DFT results

formula  space group  case  method  result
Cd3STe2  P-3m1  -  r²SCAN+D3(BJ)  near-Fermi-level density of states (DOS, window half-width ≈ 0.2 eV) 0.205 states/eV per atom
Ag3AuCu2Sn2  Amm2  -2.25% biaxial strain in the (001) plane, other dimensions held  DFT (PBEsol)  near-Fermi-level density of states (DOS, window half-width ≈ 0.2 eV) 0.255 states/eV per atom; mean biaxial stress (tension positive) -6.075 GPa